Calculated properties

AuScO$_{2}$ in R$\bar{3}$m, no. 166 (at T = 600 K) was studied in r2SCAN, where its frequency below which heat is carried (50%) equals 92 cm-1 and its frequency below which heat is carried (90%) equals 282 cm-1. ZnSe$_{2}$O$_{5}$ in Pbcn, no. 60 (at T = 300 K) was studied in r2SCAN, where its frequency below which heat is carried (50%) equals 47 cm-1 and its frequency below which heat is carried (90%) equals 163 cm-1.